DFT results

Zr2AlC MAX phase in P63/mmc was studied in r²SCAN, where its compression modulus equals 132 GPa. Tl2Ti2O7 in P43212 was studied in r²SCAN, where its ΔE<sub>f</sub> equals -2.1 eV atom⁻¹. The (210) surface of Mg2RhIrIn2 in P42/nnm was studied in LDA (remark: perhaps lowered by a distortion), where its surface energy equals 1.5 J/m^2. trigonal Bi<sub>7</sub>Te<sub>10</sub>I in No. 156 was studied in r2SCAN+rVV10, where its density ρ equals 7.42 g/cm³, its signed distance to the hull of all other phases (positive above) equals -2 meV per atom and its cohesive energy equals 2.76 eV atom⁻¹. rhombohedral BeB<sub>2</sub>O<sub>4</sub> in No. 148 was studied in r²SCAN, where its density ρ equals 3.16 g/cm³, its signed distance to the hull of all other phases (positive above) equals -25 meV per atom and its cohesive energy equals 6.64 eV atom⁻¹. Within r2SCAN+rVV10, GeAsTe3 in P21/m is found to have a ΔE<sub>f</sub> of 0.0 eV atom⁻¹. trigonal GeBrCl in No. 156 was studied in Meep, on r2SCAN with the gap of HSE06, where its extinction ratio of the wire grid at 193 nm equals 24.3 dB and its 193 nm transmittance as a wire-grid polarizer equals 29 %. Within r²SCAN, orthorhombic NbAgCs<sub>2</sub>Te<sub>4</sub> in No. 70 is found to have a compression modulus of 13 GPa.